cubic HgAl2 (Fm-3m, cubic), constrained to the AuAl2 lattice by r2SCAN => wavenumber of the lowest-lying optical phonon at the Brillouin zone centre (negative if imaginary) 251.7 1/cm